First-principles data

At the r2SCAN linear response, mean field level, KMnHO [Cc, #9] (transition: Néel) shows a Néel temperature in the mean-field approximation (linear response) of 667 K. According to PBE linear response, mean field, Nb3Mn2FeB4 [Pmmn, #59] (transition: Néel) has a Néel temperature in the mean-field approximation (linear response) of 922 K.